* PdGaO$_{2}$ (#166): r²SCANh mass density 7.73 g/cm3
* SnGeSe$_{3}$ (#36): r2SCAN meta-GGA mass density 4.72 g/cm3, energy above the convex hull of competing phases 63 meV/atom, E$_{coh}$ 3.25 eV atom⁻¹